First-principles data

Task: estimate the HSE06 result for antimony tritelluride (Sb2Te3) (No. 166) (at 4.5 GPa).
Answer: computed band gap 0.00 eV
Measurements on Sb2Te3 (tetradymite, R-3m) at ambient pressure find a band gap of 0.3 eV (298 K).

Q: What does HSE06@PBE give for K2BiCPO7 (P21/m) (+1.5% uniaxial strain along [100])?
A: The computed band gap is 5.35 eV.

Task: estimate the HSE06 result for ordered SnS0.5Se0.5 (No. 11).
Answer: computed band gap 0.95 eV

Q: What does PBE give for HgCd3Se2Te2 (No. 156)?
A: The computed band gap is 0.00 eV.

Task: estimate the PBEsol result for Ga2InAlO6 (No. 164) (+1.5% (10-10) biaxial strain, out-of-plane dimension fixed).
Answer: computed band gap 1.67 eV

Task: estimate the rev-vdW-DF2 result for HfPtS2Se2 (P3m1).
Answer: computed band gap 0.27 eV

Task: estimate the r2SCANh result for WTiTe8 (No. 89) (+2.4% isotropic strain within the (001) plane).
Answer: computed band gap 0.00 eV

Task: estimate the revTPSS result for Sc2Ti2O7 (C2/m).
Answer: computed band gap 3.79 eV